DFT results

* LaCoGa [C2/m]: r2SCAN bulk modulus 61 GPa
* CsNa₂Pb₂Br₇ [#139]: r²SCAN+rVV10 shifted to the HSE06 gap refractive index at 589 nm (across c) 2.26, refractive index at 589 nm (along c) 2.11